First-principles data

1. ordered Ga$_{0.6}$Al$_{0.4}$As$_{0.2}$Sb$_{0.8}$ in Imm2, no. 44, +1.5% [010] uniaxial strain, lateral dimensions fixed: HSEsol calculated smallest valence-to-conduction band gap at the same k-point 0.808 eV
2. SrCaSn$_{3}$O$_{8}$ in Cm, no. 8: DFT (PBEsol) atomic volume 14 Å³/atom
3. Fe$_{3}$Ir$_{4}$Ga in P4/mmm, no. 123: DFT (PBEsol) second-order elastic constant C$_{13}$ 222.4 GPa, second-order elastic constant C$_{33}$ 286.5 GPa, second-order elastic constant C$_{44}$ 146.7 GPa, highest spin magnetic moment among all atomic sites 3.121 μ_B, Poisson's ratio (Hill) 0.357, longitudinal sound velocity v$_{l}$ (polycrystalline) 4.654 km/s
4. zinc silicate phase III, +3% shear deformation between [001] and [010]: HSE06 hybrid DFT calculated band-gap energy 4.7 eV; vs observed: unstrained Zn2SiO4 (willemite, R-3): band gap 5.4 eV
5. CaBeAsH in P3m1, no. 156: GLLB-SC hole effective mass (harmonic mean over directions) 1.130 m_e
6. Cu$_{2}$CdTiS$_{4}$ in I$\bar{4}$2m, no. 121: DFT (PBEsol) polycrystalline shear modulus in the Voigt-Reuss-Hill approximation 18.43 GPa, E$_{VRH}$ 51.48 GPa, second-order elastic constant C$_{11}$ 100.4 GPa, second-order elastic constant C$_{12}$ 76.64 GPa, second-order elastic constant C$_{13}$ 73.06 GPa
7. Ca$_{2}$CoZnO$_{2}$Se$_{2}$ in P3m1, no. 156: SevenNet-0 (machine-learned potential) (remark: not the ground state) atomic volume 19 Å³/atom
8. ZrIrCuIn in F$\bar{4}$3m, no. 216: optB88-vdW (remark: without LO-TO splitting) highest Γ-point phonon frequency 178 1/cm
9. Ti$_{4}$WCu$_{3}$ in P4/mmm, no. 123: OFR2 magnetization M 0.3 μ_B/atom
10. BeZn$_{5}$SSe$_{5}$ in Pm, no. 6, at 0.5 GPa: HSE06 hybrid DFT calculated smallest valence-to-conduction band gap at the same k-point 2.789 eV
11. LiBaSeH in P4/nmm: MACE-MPA-0 (machine-learned potential) lowest optical phonon frequency at Γ (imaginary shown as negative) -271.7 1/cm
12. ordered MnAlSi$_{0.5}$Ge$_{0.5}$ in Imma, no. 74: DFT (PBEsol) mean density of states in a window of roughly ±0.4 eV centred on E$_{F}$ 0.535 states/eV per atom, near-E$_{F}$ spin polarization -43.29 %, polycrystalline shear modulus in the Voigt-Reuss-Hill approximation 69.93 GPa, E$_{VRH}$ 180.7 GPa, frequency of the highest optical mode at Γ in the computed cell 391.3 1/cm, highest spin magnetic moment among all atomic sites 1.607 μ_B
13. Hf$_{6}$CdAg$_{5}$ in Cmm2, no. 35: DFT (PBEsol) (remark: without LO-TO splitting) highest Γ-point phonon frequency 171 1/cm
14. Ga$_{2}$SiS in I$\bar{4}$2d, no. 122, -1% [100] uniaxial strain: r²SCAN-L atomic volume 22 Å³/atom
15. ordered In$_{0.4}$Al$_{0.6}$P in I$\bar{4}$m2, no. 119, at 3 GPa: r2SCAN meta-GGA lowest optical phonon frequency at Γ (imaginary shown as negative) 58.02 1/cm
16. CrCo$_{2}$Ni$_{2}$ in C2/m, no. 12: HSE06 hybrid DFT (remark: doubtful: the cell isn't fully relaxed) magnetization M 1.8 μ_B/atom
17. Ca$_{2}$Pt$_{3}$Au$_{3}$Al$_{4}$ in Cmmm, no. 65: HSE06 hybrid DFT calculated band-gap energy 0.0 eV
18. Pt$_{2}$CoAl in P4/mmm, no. 123: HSE12 mean density of states in a window of roughly ±0.2 eV centred on E$_{F}$ 0.277 states/eV per atom, near-E$_{F}$ spin polarization -43.26 %, polycrystalline shear modulus in the Voigt-Reuss-Hill approximation 93.52 GPa, E$_{VRH}$ 243.5 GPa, second-order elastic constant C$_{11}$ 348.8 GPa, second-order elastic constant C$_{12}$ 98.46 GPa
19. cesium dichloroiodide (CsICl$_{2}$) in R$\bar{3}$m, no. 166: DFT (PBEsol) mean electronic dielectric constant ε$_{∞}$ 3.538, n$_{∞}$ (orientational average) 1.881, signed birefringence (n$_{ε}$ − n$_{ω}$) 0.472; vs observed: refractive index 1.637 (at 589 nm, in the basal plane)
20. TaW$_{4}$Mo in P$\bar{3}$m1, no. 164: r2SCAN meta-GGA mean density of states in a window of roughly ±0.2 eV centred on E$_{F}$ 0.346 states/eV per atom, polarization-averaged intraband plasma energy 6.795 eV, intraband plasma frequency ω$_{p}$ (E ∥ c) 6.454 eV, direction-averaged ρλ 10.05 10⁻¹⁶ Ω m², basal-plane resistivity scaling figure of merit (ρ$_{0λ}$) 9.750 10⁻¹⁶ Ω m², out-of-plane (c-axis) ρλ product 10.72 10⁻¹⁶ Ω m²
21. BeZnS2 in R3m, +1.6% biaxial strain in the (0001) plane: r2SCAN meta-GGA atomic volume 17 Å³/atom
22. Zr$_{3}$S$_{3}$Se$_{2}$Te in P3m1, no. 156: r²SCAN+rVV10 lowest optical phonon frequency at Γ (imaginary shown as negative) 21.68 1/cm
23. SrN$_{3}$F in P2$_{1}$/m, no. 11: BEEF-vdW conduction-band effective mass 1.41 m_e
24. Cu3Au2Sn in C2/m: r2SCAN meta-GGA (remark: doubtful: the cell and its end members may not have kept one structure) energy relative to the composition-weighted average of Cu$_{5}$Sn and Au$_{5}$Sn in their C2/m forms -27.63 meV per atom
25. RhPt$_{5}$ in C2/m, no. 12, +1.2% [100] uniaxial strain: HSEsol calculated band-gap energy 0.0 eV
26. Ti$_{2}$MoNi in Fm$\bar{3}$m, no. 225: DFT (PBEsol) atomic volume 14 Å³/atom
27. CaBi2O6 in P-31m: DFT (PBEsol) lowest optical phonon frequency at Γ (imaginary shown as negative) 71.69 1/cm, mean electronic dielectric constant ε$_{∞}$ 4.748, n$_{∞}$ (orientational average) 2.179
28. La2YLuO6 in P-6m2: r²SCAN+D3(BJ) formation energy -3.5 eV atom⁻¹
29. ordered W$_{0.5}$Mo$_{0.5}$Te$_{1.25}$Se$_{0.75}$ in Pm, no. 6: rev-vdW-DF2 conduction-band effective mass 0.82 m_e
30. Zr$_{8}$Pd in I4/mmm, no. 139: BLYP mean density of states in a window of roughly ±0.2 eV centred on E$_{F}$ 1.504 states/eV per atom
31. HfTa$_{2}$VC$_{3}$ in R3m, no. 160: DFT-LDA mean density of states in a window of roughly ±0.2 eV centred on E$_{F}$ 0.637 states/eV per atom
32. RbMg$_{4}$P$_{2}$Sb in P4/mmm, no. 123: DFT (PBEsol) lowest optical phonon frequency at Γ (imaginary shown as negative) 25.90 1/cm